Simulation summary

r²SCANh predicts that triclinic GaInSe$_3$TeZn (#1) (P1-ordered, unlike-pair fraction 50%) (remark: doubtful: it includes the strain energy of another functional's geometry) has an energy relative to the P1 order with 100% unlike pairs of 11.65 meV/atom.